Q: What does r2SCAN give for orthorhombic NbRuB3 in Cmcm?
A: The ΔH_f is -0.60 eV/atom.

Q: What does r2SCAN give for tetragonal KTlZnF4 in I4mm?
A: The effective mass of holes in the a–b plane is 1.1 m0.

Q: What does r2SCAN give for monoclinic CsCuIrS3 in P2_1/m?
A: The N(E_F) with SOC is 0.34 per eV per atom.

Q: What does r2SCAN give for FeGeP6 in C2/m?
A: The Fe 3d PDOS per atom integrated over occupied states is 7.1, the band center ε_3d − E_F of occupied Fe states is -2.25 eV, the Ge 4s PDOS per atom integrated over occupied states is 1.3, the band center ε_4s − E_F of occupied Ge states is -9.90 eV, the Ge 4p PDOS per atom integrated over occupied states is 2.5 and the band center ε_4p − E_F of occupied Ge states is -5.95 eV.

Q: What does r2SCAN+rVV10 give for RbLiNd2Se4 in Cmcm?
A: The density of states effective mass for electrons is 0.68 m0, the 300 K effective density of conduction-band states N_C is 1.4e+19 cm^-3, the ΔE to next CB is 0.00 eV, the hole mass is 1.2 m0, the valence band DOS mass is 2.1 m0 and the effective valence band density of states (300 K) is 7.8e+19 cm^-3.

Task: estimate the r2SCAN result for orthorhombic AgCrZrSe4 in Imma.
Answer: shear modulus 20.4 GPa, Young's modulus of elasticity 55.6 GPa, Poisson ratio (ν) 0.36, ρ_calc 5.66 g/cm^3, B 67.1 GPa and universal elastic anisotropy index 0.72

Task: estimate the r2SCAN+SOC result for triclinic ZrS2I2 in P-1.
Answer: VB spin splitting 0.00 meV, valence-band linear Rashba/Dresselhaus spin-splitting coefficient 0.00 eV Å, conduction-band spin splitting 0.00 meV and linear spin-splitting coefficient of the conduction band 0.00 eV Å

Q: What does r2SCAN+U shifted to the HSE06 gap give for Li2AgCrCl6 in R3?
A: The n_∞ is 1.93, the optical permittivity ε_opt is 3.72, the refractive index n (λ = 589 nm) is 2.01, the static electronic birefringence is 0.014, the birefringence at 589 nm is 0.020 and the Abbe number is 13.

Task: estimate the r2SCAN+U+rVV10 result for FeTeCl7 in P1.
Answer: B/G ratio 1.86, longitudinal wave velocity 2.66 km/s, sound velocity v_T (shear mode) 1.49 km/s, average sound velocity 1.66 km/s, Θ_D 162 K and minimum phonon thermal conductivity 0.34 W/(m·K)

Task: estimate the r2SCAN+U result for K2AgNiCl6 in I4/m.
Answer: minimum Ni–Cl interatomic distance 2.35 Å, minimum Ag–Cl interatomic distance 2.47 Å and minimum K–Cl interatomic distance 3.23 Å

Q: What does r2SCAN give for orthorhombic CrU2N3 in Immm?
A: The minimum Cr–N interatomic distance is 1.90 Å and the minimum U–N interatomic distance is 2.29 Å.

Q: What does r2SCAN+rVV10 give for triclinic Rb2AsCl3F2 in P-1?
A: The VB1–VB2 splitting is 0.19 eV.

Task: estimate the r2SCAN result for triclinic SrCaLaSbO6 in P-1.
Answer: La 5d PDOS per atom integrated over occupied states 1.2, occupied La 5d band centre relative to the VBM -2.28 eV, La 4f PDOS per atom integrated over occupied states 0.3, occupied La 4f band centre relative to the VBM -1.24 eV, Sb 5s PDOS per atom integrated over occupied states 0.7 and occupied Sb 5s band centre relative to the VBM -6.99 eV

Q: What does r2SCAN give for Ba8Mg2Au in C2/m?
A: The Ba 5p PDOS per atom integrated over occupied states is 6.0, the band center ε_5p − E_F of occupied Ba states is -14.57 eV, the Au 5d PDOS per atom integrated over occupied states is 9.8 and the band center ε_5d − E_F of occupied Au states is -4.35 eV.

Q: What does r2SCAN+U give for trigonal Na2RaCoV2O8 in P-3?
A: The magnitude of the Co spin magnetic moment with spin-orbit coupling is 2.62 Bohr magnetons and the net spin moment μ_S from a spin-orbit calculation is 3.00 μB per formula unit.

Q: What does r2SCAN give for trigonal Rb3AgBe2F8 in P-3m1?
A: The E_above_hull is 11 meV per atom, the cohesive energy (E_coh) is 4.43 eV/atom and the ρ_calc is 4.02 g/cm^3.

Q: What does r2SCAN give for hexagonal ZrNiAuAl in P6_3mc?
A: The ΔH_f is -0.64 eV/atom.

Q: What does r2SCAN give for tetragonal MgPd5Sb in P4/mmm?
A: The reflectance at 450 nm is 61 %, the reflectance at 550 nm is 60 %, the reflectance at 633 nm is 63 % and the reflectance at 650 nm is 64 %.

Task: estimate the r2SCAN result for IrPt3Si4 in Pm.
Answer: PDOS(E_F) of iridium 5d orbitals per eV per atom of Ir 0.27, PDOS(E_F) of platinum 5d orbitals per eV per atom of Pt 0.19 and PDOS(E_F) of silicon 3p orbitals per eV per atom of Si 0.14

Q: What does r2SCAN give for orthorhombic VCrNi6 in Amm2?
A: The main component V_zz of the EFG tensor at V is -1.05 ×10²¹ V/m², the η_Q(V) is 0.41, the unsigned quadrupole coupling constant (QCC) of V is 1.33 MHz, the V NQR frequency ν_NQR (highest line) is 0.279 MHz, the main component V_zz of the EFG tensor at Cr is -0.50 ×10²¹ V/m² and the η_Q(Cr) is 0.91.

Task: estimate the r2SCAN+rVV10 result for Cs2Zn3S4 in Ibam.
Answer: theoretical dE_g^dir/d ln V -3.81 eV and B 35.5 GPa

Q: What does r2SCAN+rVV10 give for rhombohedral Cs2K2HgBi2 in R-3m?
A: The E_above_hull is 12 meV per atom, the cohesive energy (E_coh) is 1.82 eV/atom, the ρ_calc is 4.59 g/cm^3 and the formation energy with SOC is -0.508 eV/atom.

Q: What does r2SCAN give for orthorhombic CsRbPb2F6 in Amm2?
A: The average partial charge on cesium by Bader partitioning is 0.92 e, the average partial charge on rubidium by Bader partitioning is 0.91 e, the average partial charge on lead by Bader partitioning is 1.55 e and the average partial charge on fluorine by Bader partitioning is -0.82 e.

Task: estimate the r2SCAN+rVV10 shifted to the HSE06 gap result for orthorhombic Sr3SbAs in Pmmn.
Answer: n_∞ 2.82, optical permittivity ε_opt 7.97, refractive index n (λ = 589 nm) 3.77, static electronic birefringence 0.113, birefringence at 589 nm 0.824 and direct optical absorption onset E_onset at 1 μm⁻¹ 1.57 eV

Q: What does r2SCAN give for hexagonal Mg3NiRu2Sn3 in P-62m?
A: The absorption cross section per unit volume of a small sphere in water from 400 to 700 nm is 15 μm²/μm³ and the absorption cross section per unit volume of a small sphere in water from 700 to 1350 nm is 6.7 μm²/μm³.

Task: estimate the HSE06 result for triclinic CsAg2SnCl8 in P-1.
Answer: theoretical E_g^dir 0.74 eV and theoretical band gap including spin-orbit coupling 0.71 eV

Q: What does r2SCAN give for orthorhombic Sc5NiIn2 in Pbam?
A: The unsigned quadrupole coupling constant (QCC) of In is 205 MHz and the In NQR frequency ν_NQR (highest line) is 34.1 MHz.

Q: What does r2SCAN give for orthorhombic NdNiAl4 in Cmcm?
A: The absorption cross section per unit volume of a small sphere in water from 400 to 700 nm is 12 μm²/μm³ and the absorption cross section per unit volume of a small sphere in water from 700 to 1350 nm is 4.9 μm²/μm³.

Task: estimate the r2SCAN result for monoclinic Ni6RhGa in C2/m.
Answer: resistivity × MFP, worst axis 12.0 ×10⁻¹⁶ Ω m² and transport spin polarization P_t 67 %

Task: estimate the r2SCAN result for Y4Ni3Sn in Pmm2.
Answer: avg. Bader vol. (Y) 17.4 Å³, avg. Bader vol. (Ni) 24.7 Å³ and avg. Bader vol. (Sn) 32.8 Å³

Task: estimate the r2SCAN+rVV10 result for SrZr4Se8 in R-3m.
Answer: shear modulus 26.4 GPa, Young's modulus of elasticity 64.5 GPa, Poisson ratio (ν) 0.22, ρ_calc 5.00 g/cm^3, B 34.4 GPa and universal elastic anisotropy index 1.6

Q: What does r2SCAN shifted to the HSE06 gap give for orthorhombic AgCrSnS4 in Imma?
A: The n_∞ is 2.89, the optical permittivity ε_opt is 8.38, the refractive index n (λ = 589 nm) is 3.32, the static electronic birefringence is 0.055, the birefringence at 589 nm is 0.157 and the direct optical absorption onset E_onset at 1 μm⁻¹ is 1.45 eV.